Simulation summary

Al3AuSr [I4mm] was studied in r2SCAN, where its orbital-resolved DOS at E_F for Sr 4d (eV⁻¹ per Sr atom) equals 0.40, its orbital-resolved DOS at E_F for Au 5d (eV⁻¹ per Au atom) equals 0.073 and its orbital-resolved DOS at E_F for Al 3p (eV⁻¹ per Al atom) equals 0.32.

Sc2Ni [Pnma] was studied in r2SCAN, where its orbital-resolved DOS at E_F for Sc 3d (eV⁻¹ per Sc atom) equals 1.05 and its orbital-resolved DOS at E_F for Ni 3d (eV⁻¹ per Ni atom) equals 0.31.

Within r²SCAN+U, Ba2Cu3O6Sr [P4/mmm] is found to have an orbital-resolved DOS at E_F for Ba 5d (eV⁻¹ per Ba atom) of 0.055, an orbital-resolved DOS at E_F for Sr 4d (eV⁻¹ per Sr atom) of 0.008, an orbital-resolved DOS at E_F for Cu 3d (eV⁻¹ per Cu atom) of 0.43 and an orbital-resolved DOS at E_F for O 2p (eV⁻¹ per O atom) of 0.52.

Ru4ScSn6 [I-42m] was studied in r2SCAN, where its orbital-resolved DOS at E_F for Sc 3d (eV⁻¹ per Sc atom) equals 0.81, its orbital-resolved DOS at E_F for Ru 4d (eV⁻¹ per Ru atom) equals 0.92, its orbital-resolved DOS at E_F for Sn 5s (eV⁻¹ per Sn atom) equals 0.032 and its orbital-resolved DOS at E_F for Sn 5p (eV⁻¹ per Sn atom) equals 0.36.

AlCo4Ti [F-43m] was studied in r2SCAN, where its orbital-resolved DOS at E_F for Ti 3d (eV⁻¹ per Ti atom) equals 0.75, its orbital-resolved DOS at E_F for Co 3d (eV⁻¹ per Co atom) equals 1.18 and its orbital-resolved DOS at E_F for Al 3p (eV⁻¹ per Al atom) equals 0.36.

Within r²SCAN+rVV10, Bi5Ca2In5 [C2/m] is found to have an orbital-resolved DOS at E_F for Ca 3d (eV⁻¹ per Ca atom) of 0.17, an orbital-resolved DOS at E_F for In 5s (eV⁻¹ per In atom) of 0.053, an orbital-resolved DOS at E_F for In 5p (eV⁻¹ per In atom) of 0.22, an orbital-resolved DOS at E_F for Bi 6s (eV⁻¹ per Bi atom) of 0.032 and an orbital-resolved DOS at E_F for Bi 6p (eV⁻¹ per Bi atom) of 0.29.

Within r2SCAN, CoFeV2Zr2 [Amm2] is found to have an orbital-resolved DOS at E_F for Zr 4d (eV⁻¹ per Zr atom) of 0.61, an orbital-resolved DOS at E_F for V 3d (eV⁻¹ per V atom) of 0.97, an orbital-resolved DOS at E_F for Fe 3d (eV⁻¹ per Fe atom) of 0.55 and an orbital-resolved DOS at E_F for Co 3d (eV⁻¹ per Co atom) of 0.80.

Ga2La5Sn2 [Cmce] was studied in r2SCAN, where its orbital-resolved DOS at E_F for La 5d (eV⁻¹ per La atom) equals 0.52, its orbital-resolved DOS at E_F for La 4f (eV⁻¹ per La atom) equals 0.082, its orbital-resolved DOS at E_F for Ga 4s (eV⁻¹ per Ga atom) equals 0.013, its orbital-resolved DOS at E_F for Ga 4p (eV⁻¹ per Ga atom) equals 0.66, its orbital-resolved DOS at E_F for Sn 5s (eV⁻¹ per Sn atom) equals 0.011 and its orbital-resolved DOS at E_F for Sn 5p (eV⁻¹ per Sn atom) equals 0.55.

ordered Ba0.2Ca0.8Ag [P4/mmm] was studied in r2SCAN, where its orbital-resolved DOS at E_F for Ba 5d (eV⁻¹ per Ba atom) equals 1.21, its orbital-resolved DOS at E_F for Ca 3d (eV⁻¹ per Ca atom) equals 0.73 and its orbital-resolved DOS at E_F for Ag 4d (eV⁻¹ per Ag atom) equals 0.031.

Within r²SCAN+rVV10, NiMn2Te6 [P-31m] is found to have an orbital-resolved DOS at E_F for Ni 3d (eV⁻¹ per Ni atom) of 0.32, an orbital-resolved DOS at E_F for Mn 3d (eV⁻¹ per Mn atom) of 0.20, an orbital-resolved DOS at E_F for Te 5s (eV⁻¹ per Te atom) of 0.012 and an orbital-resolved DOS at E_F for Te 5p (eV⁻¹ per Te atom) of 0.43.

Sb7SiZr4 [Pm] was studied in r2SCAN, where its orbital-resolved DOS at E_F for Zr 4d (eV⁻¹ per Zr atom) equals 0.35, its orbital-resolved DOS at E_F for Si 3p (eV⁻¹ per Si atom) equals 0.096, its orbital-resolved DOS at E_F for Sb 5s (eV⁻¹ per Sb atom) equals 0.023 and its orbital-resolved DOS at E_F for Sb 5p (eV⁻¹ per Sb atom) equals 0.16.

Within r2SCAN, As2C3Sc8 [C2/m] is found to have an orbital-resolved DOS at E_F for Sc 3d (eV⁻¹ per Sc atom) of 0.83, an orbital-resolved DOS at E_F for C 2p (eV⁻¹ per C atom) of 0.050, an orbital-resolved DOS at E_F for As 4s (eV⁻¹ per As atom) of 0.008 and an orbital-resolved DOS at E_F for As 4p (eV⁻¹ per As atom) of 0.073.